Calculated properties

When vanadium cobalt iridium silicide (VCoIrSi₃) in R3m, No. 160 (superlattice with 2/2 periodicity) is calculated with r2SCAN meta-GGA, the volume is 14.2 Å³ per atom.
When potassium iron ruthenium oxide (K₂FeRuO₆) in R-3m, No. 166 (superlattice with 2/2 periodicity) is calculated with OFR2 (remark: doubtful: it includes the strain energy of another functional's geometry), the formation energy is -1.31 eV per atom.
When intermetallic PtCu₃ in I4/mmm, No. 139 is calculated with DFT (PBEsol), the reflectance at 589 nm is 65.73 %, the refractive index at 589 nm is 2.239, the extinction coefficient at 589 nm is 3.955 and the extinction coefficient at 193 nm is 1.746.
We ran PET-OMat-S+D3(BJ) (machine-learned potential) on lithium thallium chloride (LiTlCl₄) in C2/m, No. 12 and found that its shear modulus (Hill average) is 9.95 GPa, its Young's modulus (Hill average) is 25.31 GPa and its Poisson's ratio (Hill average) is 0.271.
We ran r2SCAN meta-GGA on MgMnSe2 in P4/mmm (1 + 1 superlattice) (remark: not the ground state) and found that its volume is 20.4 Å³ per atom.
We ran PET-MAD-S 1.6 (machine-learned potential) on Cu2InAlS2TeSe in P1 (3 + 3 superlattice) and found that its volume is 22.6 Å³ per atom.
When CaRhSiN in P4/nmm, No. 129 is calculated with PET-OMat-S (machine-learned potential), the shear modulus (Hill average) is 51.62 GPa, the Young's modulus (Hill average) is 134.8 GPa, the elastic constant C11 is 150.4 GPa, the elastic constant C12 is 76.45 GPa, the elastic constant C13 is 102.3 GPa and the elastic constant C33 is 205.2 GPa.
We ran HSE06+BSE on Pb₂H₂O₂ClBr in P3m1, No. 156 and found that its median energy of the optical transitions is 5.539 eV.
When intermetallic CoAgCu₄ in C2/m, No. 12 (superlattice with 2/2 periodicity) is calculated with HISS, the computed band gap is 0.00 eV.
We ran MACE-MPA-0 (machine-learned potential) on Mn4FeCoGe2 in P-4m2 (2 + 2 superlattice) and found that its volume is 11.9 Å³ per atom.
In the lab, AgIn2 (C16, I4/mcm) shows a band gap of 0 eV (a metal, no gap). We ran DFT (PBEsol) on intermetallic AgIn₂ in P6₃/mmc, No. 194 and found that its computed band gap is 0.00 eV.
When Rb₂K₂AgAuP₂ in Pm, No. 6 (superlattice with 2/2 periodicity) is calculated with HSE06 hybrid DFT, the density is 4.225 g/cm³, the mean distance to the nearest neighbour is 2.919 Å, the lattice constant a is 6.356 Å, the lattice constant b is 12.43 Å, the lattice constant c is 6.360 Å and the β of the conventional cell is 105.5 °.